Simulation summary

At the rev-vdW-DF2 level, atomic O adsorbed on Si-terminated tetragonal MoSi2(112) precovered with 12.1 O per nm² (1.24 nm² cell) (remark: the surface itself rearranges; the layer rearranges into a higher form than its reference, and a lower one may exist; the layer has a lower arrangement that the search missed; may include a further rebuilding of the surface) shows a nearest surface Si distance from adsorbate O of 1.67 Å and a nearest surface Mo distance from adsorbate O of 2.46 Å.